DFT results

Formula; Case; Functional; Remark; ΔZPE‡ (relative to the adsorbed state) [eV]; Zero-point energy difference, transition state minus isolated reactants [eV]; Zero-point correction ΔE_ZPE to the adsorption energy of the co-adsorbed reactant pair [eV]; Zero-point contribution to ΔE_rxn from separated reactants to separated products [eV]
silylated a-SiO2 (OSiMe3: 2.1 nm⁻², OH: 2.1 nm⁻²); etch step (*O)3Si(OH) + HF(g) + HF(g) → (*O)2SiF(OH) + *OH + HF(g) (HF breaking the Si-O back bond, with a second HF as the proton's relay), reaction site: Si, initial bonds to O: 1.60, 1.61, 1.62 and 1.65 Å, bond broken: 1.60 Å, cell area: 1.45 nm²; r2SCAN+rVV10; "one patch of a glass that a learned potential made; one site of one small amorphous model"; -0.05; 0.12; 0.17; 0.12